Ac2LaRb3O6 [C2/m, monoclinic] by r2SCAN => elastic constant (C46) 0.6 GPa
CuAg2F6 [P21/c, monoclinic] by r2SCAN+U => largest spin moment within a sphere 0.76 μB, best other order less best altermagnet -3.5 meV per magnetic atom
C7H15NO3 [P21, monoclinic] by r2SCAN+rVV10 => shear modulus 6.1 GPa, Young's modulus 16.2 GPa, Poisson ratio 0.33, density 1.37 g/cm³, hydrostatic bulk modulus 15.0 GPa, universal anisotropy index 3.2
AlIrSc [Pnma, orthorhombic] by r2SCAN => elastic constant (C44) 60.6 GPa, elastic constant (C55) 41.7 GPa, elastic constant (C66) 40.6 GPa